First-principles data

| Formula | Space group | Case | Functional | Remark | Result |
|---|---|---|---|---|---|
| NaYS2 | R-3m | (11-20) surface, 8.0 Å film | DFT-PBE | - | ionisation energy 5.05 eV |
| orthorhombic NbSi6Ta2 | C222 | - | PET-MAD-S 1.6 (machine-learned potential) | - | average volume per atom 14.3 Å³ per atom |
| BiSbSe3 | - | two-dimensional crystal, biaxial strain ε_∥ = +1.5% | RPBE | doubtful | conduction band minimum below the vacuum level 5.06 eV |
| zinc-blende GaP | F-43m | Pb substituting for Ga, 1 in 16 | WC | doubtful | net spin magnetisation per cell 0.001 μ_B; maximum spin magnetic moment on a single atom 0.000 μ_B |
| hexagonal TaTe4W | P-6m2 | neutral missing Ta atom (VTa), 24-atom host supercell | rev-vdW-DF2 | doubtful | DOS within ~0.4 eV of E_F 0.305 states/eV per atom |
| MnP-type TeZr(100) slab | - | 14.8 Å slab | DFT-PBE | - | surface energy 1.27 J/m² |
| CdI2 | - | Cd-site Al (AlCd) in a sheet, with 14.3% aluminum and +2.25% equibiaxial strain in the sheet plane | DFT-PBEsol | - | ionisation energy 4.43 eV |
| monoclinic Bi3S2SbSeTe3 | Cm | - | PET-OMAD-S (machine-learned potential) | doubtful: it includes the strain energy of another functional's geometry | ΔE_mix vs. Cm Bi3SbS2Te4 and Cm Bi3SbS2Se4 6.168 meV per atom |
| Co2Si-type GeNi2(010) slab | - | 3.8 Å slab | PET-OMat-S (machine-learned potential) | - | surface energy 1.52 J/m² |
| monoclinic Bi3SbSe2Te4 | Cm | - | PBE+D3(BJ) | - | unit cell dimension a 19.74 Å; b-axis lattice constant 4.275 Å; c lattice constant 7.410 Å; calculated density 7.585 g/cc; mean nearest-neighbor separation 2.991 Å; β angle of the conventional unit cell 97.17 deg |
| S11Sb8Te | - | two-dimensional crystal | PET-MAD-S 1.6 (machine-learned potential) | - | E_mix (reference: Sb2Te3 and Sb2S3 sheets of the same type) 22.27 meV per atom |
| monoclinic Cd2MgS4Zn(010) slab | Cm | 10.0 Å slab | PBEsol+D3 | doubtful: it includes the strain energy of another functional's geometry | surface energy 0.66 J/m² |
| monoclinic Li2O3Zr(010) slab | - | 4.5 Å slab | BLYP | - | conduction band minimum below the vacuum level 2.58 eV |
| ZnS | Cm | neutral S vacancy (site 5 of 5), 30-atom cell, Zn-rich | DFT-r2SCAN | - | defect formation enthalpy ΔH_f 2.11 eV |
| CoNiSi4 | P4/mmm | (101) surface, 9.2 Å film | DFT-PBE | - | E_vac − E_F 5.10 eV |
| cubic Ta(110) slab | Im-3m | 14.1 Å slab | DFT-r2SCAN | - | DOS within ~0.2 eV of E_F 1.242 states/eV per atom |
| orthorhombic GePd2Sn | Pmn21 | - | LDA (VWN) | - | DOS within ~0.4 eV of E_F 0.271 states/eV per atom |
| hexagonal Fe3Re(10-10) slab | P63/mmc | 8.7 Å slab | DFT-PBEsol | doubtful | DOS within ~0.2 eV of E_F 1.446 states/eV per atom |
| monoclinic GeLi2O5Si | Cc | - | WC | doubtful | reciprocal of the direction-averaged inverse hole effective mass 3.572 mₑ |
| Nb2C | Pnma | neutral C vacancy, 24-atom cell, C-rich | DFT-PBEsol | - | defect formation enthalpy ΔH_f 3.05 eV |
| trigonal HfS4Sn | P-3m1 | S-site Se (SeS) (next to 3 Hf), site fraction 1/16 | PBE0 | - | calculated largest energy gap near the Fermi level 2.334 eV; calculated HOMO-LUMO gap 2.334 eV |
| orthorhombic C3Ti2V(001) slab | Immm | 18.0 Å slab | DFT-PBEsol | - | surface energy 3.74 J/m² |
| orthorhombic SSeZn2(010) slab | Pmc21 | 6.7 Å slab | PBE0@PBE | doubtful: differences from other cells or methods may come from unequal k-meshes, smearings or other settings | calculated energy band gap 3.65 eV |
| Rh3Te4 | C2/m | (110) surface, 7.6 Å film | DFT-PBEsol | - | surface energy 0.71 J/m² |
| B2 AlRh | - | Rh-site Pt (PtRh), doped with 12.5% platinum | DFT-PBEsol | - | unit cell dimension a 2.984 Å; avg. dopant–NN distance (8 neighbors) 2.603 Å; per-atom volume change ΔV/V_0 1.188 % |
| trigonal CHf3N2 | P-3m1 | - | PET-OMAD-S (machine-learned potential) | - | E_f -1.69 eV per atom |
| monoclinic As4Ga5P | Cm | As-site Sn (SnAs) (site 3 of 4), site fraction 1/12 | DFT-PBEsol | - | substitution energy 1.47 eV |
| cubic InLi2Pd | F-43m | neutral antisite Li on the Pd sublattice (LiPd), 32-atom supercell, elemental reference states | PET-MAD-S 1.6 (machine-learned potential) | - | defect formation enthalpy ΔH_f 1.03 eV |
| orthorhombic C2Li4N3P(110) slab | Amm2 | 8.0 Å slab | DFT-PBE | - | conduction band minimum below the vacuum level 1.84 eV |
| orthorhombic HfSi4Ti | Amm2 | neutral antisite Ti on the Si sublattice (TiSi) (site 3 of 4), 30-atom supercell, elemental reference states | SevenNet-l3i5 (machine-learned potential) | - | defect formation enthalpy ΔH_f 0.44 eV |
| tetragonal InN2Sc(110) slab | P4/mmm | 6.8 Å slab | PET-OMAD-S (machine-learned potential) | - | surface energy 1.06 J/m² |
| stannite CdCu2S4Sn | I-42m | S-site Se (SeS), site fraction 1/16 | DFT-r2SCAN | - | unit cell dimension a 5.600 Å; c lattice constant 10.91 Å; avg. dopant–NN distance (4 neighbors) 2.515 Å; per-atom volume change ΔV/V_0 0.928 % |